DFT results

r2SCAN+U and HSE06 run on triclinic Mg₂MnSbO₆ (#1) (remark: signs depend on the cell's orientation) finished: piezoelectric stress coefficient (e31) = 0.31 C/m², piezoelectric stress coefficient (e32) = 0.33 C/m², piezoelectric stress coefficient (e33) = -0.32 C/m², piezoelectric stress coefficient (e34) = -0.40 C/m², piezoelectric stress coefficient (e35) = 0.12 C/m², piezoelectric stress coefficient (e36) = -0.01 C/m²
r2SCAN+rVV10 and r2SCAN run on CaAg2SnSe4 (I222) (remark: signs depend on the cell's orientation) finished: piezoelectric stress coefficient (e14) = -0.40 C/m², piezoelectric stress coefficient (e25) = -0.13 C/m², piezoelectric stress coefficient (e36) = -0.80 C/m²
DFT-r2SCAN run on cubic Hf₃GeO₈ (#215) (remark: signs depend on the cell's orientation) finished: piezoelectric stress coefficient (e14) = -0.82 C/m²
DFT-r2SCAN run on IrPTe (P213) (remark: signs depend on the cell's orientation) finished: piezoelectric stress coefficient (e14) = 0.17 C/m²
r2SCAN+U and HSE06 run on GeVO4 (I41md) (remark: signs depend on the cell's orientation) finished: piezoelectric stress coefficient (e15) = 0.43 C/m², piezoelectric stress coefficient (e31) = 0.19 C/m², piezoelectric stress coefficient (e33) = -1.50 C/m²
DFT-r2SCAN run on triclinic Sr₂La₂MgTi₃O₁₂ (#1) (remark: signs depend on the cell's orientation) finished: piezoelectric stress coefficient (e31) = -0.60 C/m², piezoelectric stress coefficient (e32) = 0.58 C/m², piezoelectric stress coefficient (e33) = -0.03 C/m², piezoelectric stress coefficient (e34) = -0.44 C/m², piezoelectric stress coefficient (e35) = -0.32 C/m², piezoelectric stress coefficient (e36) = -0.22 C/m²
r2SCAN+rVV10 and r2SCAN run on triclinic CaAs₂S₄ (#1) (remark: signs depend on the cell's orientation) finished: piezoelectric stress coefficient (e21) = -0.10 C/m², piezoelectric stress coefficient (e22) = 0.19 C/m², piezoelectric stress coefficient (e23) = 0.03 C/m², piezoelectric stress coefficient (e24) = 0.09 C/m², piezoelectric stress coefficient (e25) = -0.02 C/m², piezoelectric stress coefficient (e26) = 0.00 C/m²
DFT-r2SCAN run on monoclinic InB₅O₈(OH)₂ (#5) (remark: signs depend on the cell's orientation) finished: piezoelectric stress coefficient (e34) = -0.03 C/m², piezoelectric stress coefficient (e36) = -0.15 C/m²
r2SCAN+rVV10 and r2SCAN run on monoclinic Zn₂TeSe (#8) (remark: signs depend on the cell's orientation) finished: piezoelectric stress coefficient (e31) = 0.00 C/m², piezoelectric stress coefficient (e32) = 0.03 C/m², piezoelectric stress coefficient (e33) = 0.00 C/m², piezoelectric stress coefficient (e35) = 0.01 C/m²
DFT-r2SCAN run on monoclinic Cu₂MgSiSeS₃ (#8) (remark: signs depend on the cell's orientation) finished: piezoelectric stress coefficient (e11) = 0.00 C/m², piezoelectric stress coefficient (e12) = -0.01 C/m², piezoelectric stress coefficient (e13) = -0.02 C/m², piezoelectric stress coefficient (e15) = 0.20 C/m², piezoelectric stress coefficient (e24) = -0.13 C/m², piezoelectric stress coefficient (e26) = -0.02 C/m²
r2SCAN+rVV10 and r2SCAN run on monoclinic TlSmP₂Se₆ (#4) (remark: signs depend on the cell's orientation) finished: piezoelectric stress coefficient (e14) = 0.07 C/m², piezoelectric stress coefficient (e16) = -0.07 C/m², piezoelectric stress coefficient (e21) = -0.09 C/m², piezoelectric stress coefficient (e22) = -0.07 C/m², piezoelectric stress coefficient (e23) = -0.02 C/m², piezoelectric stress coefficient (e25) = 0.07 C/m²
r2SCAN+U and HSE06 run on Cr4OF11 (P1) (remark: signs depend on the cell's orientation) finished: piezoelectric stress coefficient (e11) = -0.02 C/m², piezoelectric stress coefficient (e12) = 0.01 C/m², piezoelectric stress coefficient (e13) = -0.04 C/m², piezoelectric stress coefficient (e14) = 0.03 C/m², piezoelectric stress coefficient (e15) = 0.00 C/m², piezoelectric stress coefficient (e16) = 0.01 C/m²
r2SCAN+U and HSE06 run on triclinic Zn₂FeWO₆ (#1) (remark: signs depend on the cell's orientation) finished: piezoelectric stress coefficient (e31) = -0.54 C/m², piezoelectric stress coefficient (e32) = -0.52 C/m², piezoelectric stress coefficient (e33) = 1.20 C/m², piezoelectric stress coefficient (e34) = -0.22 C/m², piezoelectric stress coefficient (e35) = -0.01 C/m², piezoelectric stress coefficient (e36) = -0.12 C/m²
DFT-r2SCAN run on triclinic Sn₂B₂O₅ (#1) (remark: signs depend on the cell's orientation) finished: piezoelectric stress coefficient (e31) = -0.03 C/m², piezoelectric stress coefficient (e32) = -0.11 C/m², piezoelectric stress coefficient (e33) = 0.10 C/m², piezoelectric stress coefficient (e34) = 0.16 C/m², piezoelectric stress coefficient (e35) = -0.19 C/m², piezoelectric stress coefficient (e36) = -0.15 C/m²
r2SCAN+rVV10 and r2SCAN run on rhombohedral YBiSe₃ (#160) (remark: signs depend on the cell's orientation) finished: piezoelectric stress coefficient (e15) = 0.27 C/m², piezoelectric stress coefficient (e22) = 0.61 C/m², piezoelectric stress coefficient (e31) = 0.42 C/m², piezoelectric stress coefficient (e33) = 0.61 C/m²
r2SCAN+rVV10 and r2SCAN run on monoclinic Sn(BF₄)F (#9) (remark: signs depend on the cell's orientation) finished: piezoelectric stress coefficient (e31) = -0.30 C/m², piezoelectric stress coefficient (e32) = -0.03 C/m², piezoelectric stress coefficient (e33) = 0.10 C/m², piezoelectric stress coefficient (e35) = -0.05 C/m²
r2SCAN+rVV10 and r2SCAN run on α-zinc dichloride (remark: signs depend on the cell's orientation) finished: piezoelectric stress coefficient (e14) = 0.13 C/m², piezoelectric stress coefficient (e36) = 0.22 C/m²
DFT-r2SCAN run on chalcopyrite cadmium silicon arsenide (remark: signs depend on the cell's orientation) finished: piezoelectric stress coefficient (e14) = 0.14 C/m², piezoelectric stress coefficient (e36) = -0.11 C/m²
r2SCAN+rVV10 and r2SCAN run on tetragonal Ga₂GeTe (#122) (remark: signs depend on the cell's orientation) finished: piezoelectric stress coefficient (e14) = 0.33 C/m², piezoelectric stress coefficient (e36) = 0.36 C/m²
r2SCAN+rVV10 and r2SCAN run on monoclinic MgGeF₄ (#5) (remark: signs depend on the cell's orientation) finished: piezoelectric stress coefficient (e14) = 0.18 C/m², piezoelectric stress coefficient (e16) = -0.12 C/m², piezoelectric stress coefficient (e21) = 0.08 C/m², piezoelectric stress coefficient (e22) = -0.14 C/m², piezoelectric stress coefficient (e23) = -0.07 C/m², piezoelectric stress coefficient (e25) = -0.14 C/m²
DFT-r2SCAN run on monoclinic Na₂ZnGeO₄ (#7) (remark: signs depend on the cell's orientation) finished: piezoelectric stress coefficient (e11) = 0.95 C/m², piezoelectric stress coefficient (e12) = -0.32 C/m², piezoelectric stress coefficient (e13) = -0.54 C/m², piezoelectric stress coefficient (e15) = 0.02 C/m², piezoelectric stress coefficient (e24) = -0.03 C/m², piezoelectric stress coefficient (e26) = -0.32 C/m²
DFT-r2SCAN run on orthorhombic Mg₂HgS₃ (#43) (remark: signs depend on the cell's orientation) finished: piezoelectric stress coefficient (e15) = 0.35 C/m², piezoelectric stress coefficient (e24) = -0.37 C/m², piezoelectric stress coefficient (e31) = 0.36 C/m², piezoelectric stress coefficient (e32) = -0.35 C/m², piezoelectric stress coefficient (e33) = 0.00 C/m²
DFT-r2SCAN run on orthorhombic SrGeOS₂ (#19) (remark: signs depend on the cell's orientation) finished: piezoelectric stress coefficient (e14) = -0.16 C/m², piezoelectric stress coefficient (e25) = -0.07 C/m², piezoelectric stress coefficient (e36) = -0.09 C/m²
DFT-r2SCAN run on trigonal Rb₃V₅O₁₄ (#157) (remark: signs depend on the cell's orientation) finished: piezoelectric stress coefficient (e11) = 0.12 C/m², piezoelectric stress coefficient (e15) = 0.43 C/m², piezoelectric stress coefficient (e31) = 0.11 C/m², piezoelectric stress coefficient (e33) = 0.32 C/m²